Computed values

formula; space group; case; functional; result
SrIr4Ga2Ge4; I-42m; -; r²SCAN; volume 18.1 Å³ per atom
InAl2N3; Cm; -; r2SCAN+rVV10; volume 12.0 Å³ per atom
SrBiO3(100); P21/c; -; r2SCAN+rVV10; ionization energy 3.99 eV
MgZnSnO4; Imma; -; r²SCAN; formation energy -2.09 eV per atom
Fe4CoGa2(0001); R-3m; -; RPBE; adsorption energy of N by RPBE 0.16 eV
LaPd2Al10; Fmmm; interstitial F; r²SCAN; "binding energy of one added F atom 3.33 eV; volume that one added F atom takes up 9.8 Å³; change of the cell's net moment with one F atom added 0.00 μB"
CoIr; Pmma; -; r²SCAN; "largest atomic moment 2.00 μB; magnetisation 0.00 T; size of the spin polarisation at Fermi level 0.00 %; lead of parallel spins over the best other order -21 meV per magnetic atom"
Sc4In3Al; P4/mmm; -; r²SCAN; formation energy -0.53 eV per atom